First-principles data

r2SCAN run on Ti3PdPt3AlGe4 in R3m finished: ρ_calc = 9.14 g/cm³, energy relative to the most stable decomposition products = 73 meV atom⁻¹, cohesive energy (E_coh) = 5.34 eV per atom, DOS(E_F) = 0.24 per eV per atom
r2SCAN run on monoclinic Nb₁₇Hf₁₆Ge₁₅ in Cm, no. 8 finished: calculated energy band gap = 0.00 eV
G0W0 with spin-orbit coupling run on As2S7 in Imm2 finished: calculated energy band gap = 2.83 eV
r2SCAN+rVV10 run on tetragonal Th₂GeSe in I4₁/amd, no. 141, (101) surface finished: E_vac − E_F = 2.74 eV
r2SCAN run on hexagonal MoCuN₂ in P6̄m2, no. 187 finished: bulk modulus K = 234 GPa
r2SCAN, against HSE06's band edges run on monoclinic Cu₂SiSe₃ in Cc, no. 9, point defect Hᵢ finished: donor level below the CBM = 0.96 eV, E_A − E_V = 0.44 eV, distance of the deepest charge transition level from the closer band edge = 0.44 eV, E_f(H_i⁺, E_F = E_VBM) = 1.25 eV
r2SCAN run on cubic palladium dioxide (PdO₂) in Pa3̄, no. 205 finished: average volume per atom = 9.8 Å³/atom
r2SCAN+U run on Ba4Ni3Cr(P2O7)4 in P1 finished: E_form = -2.65 eV per atom
an estimate of Ce³⁺'s light (r2SCAN+U ΔSCF and a learned potential's force constants, scaled to measurement) run on tetragonal yttrium oxyfluoride finished: predicted energy of the 5d–4f luminescence of Ce³⁺ = 3.32 eV
r2SCAN+rVV10 run on rhombohedral Ba₃As₂S₆ in R3c, no. 161, (112̄0) surface, against: CdTe finished: semilocal ionization energy = 4.97 eV, electron affinity (semilocal DFT) = 2.58 eV
r2SCAN+rVV10 run on trigonal Zn₂CuNiSb in P3m1, no. 156 finished: total magnetic moment per atom = 0.00 μB per atom
band alignment (HSE06, as a correction to r2SCAN+rVV10) run on monoclinic ThBaS₄ in P2₁, no. 4, (100) surface, against: TiO2 finished: HSE06 electron injection barrier from rutile TiO₂ at the most stable facet = 0.98 eV, hole barrier Φ_h from rutile TiO₂ at the HSE06 level = -2.63 eV, lowest energy barrier for charge injection from rutile-phase TiO₂ with the HSE06 hybrid functional = -2.63 eV
r2SCAN run on monoclinic Ni₁₆Ge₁₅Sb in Pm, no. 6 finished: average volume per atom = 13.6 Å³/atom
r2SCAN run on orthorhombic BiSrO₂I in Cmcm, no. 63 finished: total magnetic moment per atom = 0.00 μB per atom
r2SCAN+rVV10 run on Ge2TeSe in C2/m, (100) surface finished: E_vac − E_F = 4.22 eV
HSE06 run on cubic Gd₂CaO₄ in Fd3̄m, no. 227 finished: calculated energy band gap = 5.36 eV
r2SCAN run on SiB4O8 in I-4, (100) surface finished: ionisation energy = 8.20 eV
r2SCAN run on monoclinic ZrZnK₂SeS₃ in Cm, no. 8 finished: E_form = -1.48 eV per atom
r2SCAN run on Ir2Ga3 in Immm, no spin finished: average volume per atom = 14.2 Å³/atom
r2SCAN run on orthorhombic Cd₂Ca₆As₂S₅ in Cmmm, no. 65 finished: bulk modulus K = 50 GPa
the study of a defect (r2SCAN, against HSE06's band edges, with one trapped carrier's self-interaction removed) run on tetragonal Zr₃SiO₈ in I4̄2m, no. 121, point defect Liᵢ finished: ΔE_f of the defect at midgap under optimal growth conditions for its formation = 0.28 eV, E_f(Li_i) at E_F = E_VBM + E_g/2 with μ_Li at its elemental value = -0.95 eV
PBEsol run on hexagonal WZr₂Hf₂C₅ in P6₃/mmc, no. 194 finished: average volume per atom = 11.9 Å³/atom
a search for surface states (r2SCAN+rVV10) run on monoclinic Be₃Zn₂MgTe₆ in C2, no. 5 (remark: may differ on a face or cut of like energy) finished: calculated extension of empty surface states into the gap from the conduction band edge = 0.23 eV, calculated energy by which filled surface states extend into the bandgap = 0.00 eV, calculated part of the energy gap E_g taken up by surface states = 0.23 eV
r2SCAN run on tetragonal Ga₂ZnPt₃ in P4/mmm, no. 123 finished: bulk modulus K = 195 GPa